LaZnGa₃ [P2₁/m] was studied in PET-OMat-S (machine-learned potential) (remark: without LO-TO splitting), where its maximum zone-center phonon frequency (no LO-TO splitting) equals 219 1/cm.